First-principles data

infinite-layer NiNdO2; r2SCAN, under hydrostatic pressure; bulk modulus under hydrostatic pressure: 165 GPa